Q: What does PBEsol give for the (110) surface of FeCo2Pt [Pmmm] (8.4 Å film)?
A: The mean distance to the nearest neighbour is 2.455 Å, the distance between the film's outermost nuclei is 6.358 Å and the shortest distance between two atoms is 2.386 Å.

Task: estimate the PBE+D3(BJ) result for a sheet of TiMoS4 [Cm] (2 layers).
Answer: work function 6.1 eV